{"compound": "trigonal AuScSe2", "space_group": "No. 164", "method": "GGA-PBEsol", "energy of formation [eV/atom]": -0.92}